Calculated properties

compound, functional, remark, result
one adsorbed platinum atom at a step with a triangular microfacet (B type) on the (0001) surface of titanium, DFT (PBEsol), -, distance to the nearest Ti atom (at the step's foot) 2.51 Å; magnitude of its Hirshfeld spin moment (at the step's foot) 0.00 μB
a single Mo adatom on two layers of pseudomorphic Ti on Ta(110), DFT (PBEsol), the program warned about an electronic state; the added element's arrangement is assumed, distance to the nearest Ti atom (at the easiest hop's saddle) 2.22 Å; height above the clean surface's outermost atom (at the easiest hop's saddle) 1.56 Å; magnitude of its Hirshfeld spin moment (at the easiest hop's saddle) 0.01 μB